(111) twin interface in monoclinic HfO2 by r²SCAN → radius of the largest interstitial hole, to the nearest nucleus 2.18 Å
second transition state in the aqueous cleavage of the Ga-As bond of GaCl2(H2O)-AsH2 (a cluster model of GaAs) by acid hydrolysis with H3O⁺, 3 further explicit waters, etchant at 1 mol/L, hydrolysis; at this point: Ga-As breaks by ωB97M-V/SMD//B3LYP-D4 → Ga-As Wiberg bond order (bond to the leaving group) 0.24, intrinsic atomic orbital charge on the central Ga 1.01 e, intrinsic atomic orbital charge on the leaving As 0.19 e
Ge–H bond rupture by F⁻(aq) in the Ge model cluster GeH(GeH3)2–H, with 2 extra water molecules treated explicitly, 1 mol L⁻¹ etchant, direct pathway involving no adduct by ωB97M-V/SMD//B3LYP-D4 (remark: this method missed its lab check) → electronic energy of the reactant complex relative to the separated reactants -19.7 kJ/mol, electronic energy of the transition state relative to the separated reactants (Ge-F forms, Ge-H breaks and H transfer) 119.5 kJ/mol, electronic energy of the product complex relative to the separated reactants 10.6 kJ/mol
wurtzite Al0.75Sc0.25N alloyed with Ga at 16.7% of the cation sites, (0001)-oriented film at -3% epitaxial strain, biaxial, one Al28Sc12Ga8N48 special quasirandom structure, uniform switching through the hexagonal layered (h-BN-type) phase by r2SCAN+rVV10 (remark: this method missed its lab check; real films switch at far lower fields) → intrinsic coercive field from the path's steepest slope (forward) 43.2 MV/cm, intrinsic coercive field from the path's steepest slope (backward) 43.7 MV/cm
gaseous V(NEtMe)4⁻, triplet, anion of: tetrakis(ethylmethylamido)vanadium by ωB97M-V//ωB97X-D3(BJ) (remark: the singlet is spin-contaminated, so the true gap is probably about twice this) → electronic energy of the singlet relative to the triplet 0.36 eV
the gas-phase dissociation SnMe(OMe)⁻ → SnMe⁻ + OCH3 by ωB97M-V//ωB97X-D3(BJ) (remark: not checked against measurements) → dissociation energy at 0 K 3.14 eV
reaction MoH2(Cp)* → MoH(Cp)* + H* on Mo(110) by rev-vdW-DF2 (remark: this method puts whole depositions too far uphill) → reaction energy (each species adsorbed separately) -0.16 eV
gas-phase ion-pair formation e⁻ + Si(vinyl)F3 → Si(vinyl)F2⁺ + F⁻ + e⁻ by PBE0-D3(BJ)//ωB97X-D3(BJ) (remark: not checked against measurements) → thermochemical threshold energy at 0 K 11.04 eV
β-Si3N4(0001) with 6.0 F and 6.0 NH per nm², C atom (in C4H12HfO4; bonded to 3 H and O; C-O 1.45 Å) of reacted Hf(OMe)4 (turned into C4H12FHfO4 (with F from the slab, on Si)), adsorbate coverage of 0.67 per nm² by r2SCAN ΔSCF on r2SCAN+rVV10 geometries (remark: its lab check passed, but had no case like this; other products may be lower) → core-level C 1s binding energy (from the vacuum level of the adsorbate-free surface, calibrated to one measured line) 291.94 eV
the aqueous equilibrium [Al(H2O)6]³⁺ + C4H5NO4²⁻ ⇌ [Al(C4H5NO4)(H2O)3]⁺ + 3 H2O, ligand, in any protonation state: L-aspartate by ωB97M-V/C-PCM//B3LYP-D4 with no outer waters (remark: the same calculation in ωB97M-V/SMD missed its lab check) → log10 of the binding constant at 25 °C 44.8
otherwise H-covered 4H-SiC(000-1), reaction BH2* → BH* + H* (decomposition of an adsorbed fragment; the group's H moves to a surface C atom that is two bonds from its site) at two neighbouring top atoms (C-BH2 and bare C), A = 0.98 nm² per surface cell by transition-state theory on HSE06-D3(BJ)//r2SCAN+rVV10 (remark: r2SCAN+rVV10 missed its lab check on barriers) → log10 of the rate constant of crossing the barrier in s⁻¹ (1100 °C) 9.2, log10 of the rate constant of crossing the barrier in s⁻¹ (1350 °C) 9.8, log10 of the rate constant of crossing the barrier in s⁻¹ (1600 °C) 10.2
monoclinic (P21/c) HfO2 with Al on 12.5% of the cation sites, Si on 6.25% of the cation sites and compensating vacancies on 3.12% of the O sites, stress-free, one quasi-random Hf26Al4Si2O62 cell by DFT-LDA (remark: not checked against measurements) → calculated band gap (counting any defect levels) 3.91 eV
SiCl3CH3 adsorbed on Si-terminated NiSi2(111) by rev-vdW-DF2 (remark: this method missed its lab check on binding energies) → harmonic free energy of adsorption at 10 Pa (200 °C) 0.80 eV, harmonic free energy of adsorption at 10 Pa (300 °C) 1.03 eV, harmonic free energy of adsorption at 10 Pa (400 °C) 1.27 eV
clean Ru(0001), band of the Ru-O stretch of O bonded to Mo and Ru (the lower in wavenumber of 2 such; one mode per cell) at the reacting site after the step MoO2Cl2 → MoO2Cl* + Cl*, in-plane cell area of 1.0 nm² by rev-vdW-DF2 (remark: the product may have lower forms) → mean length of the stretching bonds 2.087 Å
rocksalt-TaC(001)/fcc-Ir(111) interface, from bottom to top, interface supercell of 10:15 surface cells, strain no more than 1.9%, close-packed rows 4° off those of the crystal before by r2SCAN + Landauer transport (remark: this method missed its lab check on sharp joins of pure metals; an idealized interface) → specific resistance 1.64 fΩ m², mean electron reflection probability (incident from the lower TaC) 56.3 %, mean electron reflection probability (incident from the upper Ir) 78.1 %, Landauer conductance per area 0.4092 ×10¹⁵ S/m²
clean W(110), reaction MoCl5 → MoCl4* + Cl* at a full inhibitor layer of 1,3-dimethylimidazol-2-ylidene (bound by IMe → C5H7N2* + ½ H2; 3.4 per nm²), A = 1.48 nm² per cell by r2SCAN+rVV10 (remark: not checked against measurements; an unconfirmed saddle; the inhibitors move aside, over an unknown barrier) → transition-state energy (relative to the separated reactants) -3.21 eV, activation barrier (from the adsorbed state) 0.22 eV, shift of the transition-state energy by the inhibitor (inhibited less uninhibited surface, each at its best site) 3.55 eV